DFT results

* ZrBi (P63/mmc): PET-OMat-S (machine-learned potential) lowest q = 0 optical phonon frequency ν_opt (minus sign if imaginary) 62.57 cm⁻¹
* rutile TiO2, (001)-plane biaxial strain: +1.5%: DFT (LDA) (remark: doubtful) m_e* 0.78 m₀ [experiment: unstrained TiO2 (anatase, I41/amd): electron mass = 1 m_e (smallest effective mass, slightly oxygen-deficient)]
* BiMn2ScO6 (R3): LDA+U magnetization M 0.8 μ_B/atom
* SnGe (R3m), (0001)-plane biaxial strain: +1.6%: DFT (PBEsol) V/N 29 Å3/atom
* InScN2 (P3m1): DFT (PBEsol) (remark: without LO-TO splitting) highest-frequency Γ mode without LO–TO splitting 561 cm⁻¹
* CoNiGe2 (Pmc21), (100)-plane biaxial strain: +1%: DFT (PBE) V/N 14 Å3/atom
* ReMoO6 (P4/mmm), +2% [100] uniaxial strain: MACE-MPA-0 (machine-learned potential) E_strained − E_unstrained 8.523 meV per atom, uniaxial stress (+ tensile, − compressive) 9.498 GPa
* HgCl (I4/mmm), -1% biaxial strain in the (100) plane: rev-vdW-DF2 (remark: doubtful) harmonic average of the effective mass of holes over crystal directions 1.100 m₀
* Al2Ru (Fm-3m): WC density of electronic states g(E) within roughly 0.2 eV on either side of the Fermi level 0.404 states/eV per atom, Fermi velocity averaged over the Fermi surface 7.797 10⁵ m/s
* Pb2ZnF6 (I4/mmm), P = 2.5 GPa: rVV10 relative change in volume ΔV/V_0 -3.091 %
* Si4Ge3C (P-43m), +3% biaxial strain in the (111) plane: DFT (r2SCAN) density of electronic states g(E) within roughly 0.2 eV on either side of the Fermi level 0.047 states/eV per atom
* beta-GaAlO3 (C2/m), +3.6% biaxial strain in the (010) plane: r2SCAN+D3(BJ)-ATM V/N 11 Å3/atom